First-principles data

compound  space group  system  functional  computed widest gap near the Fermi level [eV]  computed gap between filled and empty levels [eV]
In4AlAs4Sb  I-4m2  neutral In-on-As antisite (next to 4 In), 30-atom cell  HSE06 hybrid DFT  0.260  0.000